Simulation summary

Task: estimate the DFT (PBE) result for a 2D slab of BiSbSe₂I₂ [Pmc2₁] (2 monolayers).
Answer: electron affinity 4.63 eV

Task: estimate the DFT (PBE) result for the (010) surface of In₃AsSb₂ [Imm2] (slab thickness = 13.8 Å).
Answer: electron affinity 4.33 eV

Task: estimate the DFT (PBE) result for the (100) surface of SnSiO4 [P-421m] (4.5 Å film).
Answer: electron affinity 5.11 eV

Task: estimate the PBE+D3(BJ) result for the (010) surface of CdSb [Pbca] (slab thickness = 4.1 Å).
Answer: electron affinity 3.28 eV

Q: What does DFT (PBEsol) give for a 2D slab of In₆Te₃SeS₂ (remark: doubtful)?
A: The electron affinity is 4.13 eV.

Q: What does DFT (PBEsol) give for the (010) surface of Ge₂N₂O [Cmc2₁] (slab thickness = 11.6 Å)?
A: The electron affinity is 4.90 eV.

Q: What does PBE0@PBE give for the (112̄0) surface of HfBaS₃ [P3m1] (slab thickness = 6.7 Å)?
A: The electron affinity is 2.70 eV.

Q: What does r2SCAN+D4 give for a sheet of BiSb3Te6 [Pm] (2 layers)?
A: The electron affinity is 4.25 eV.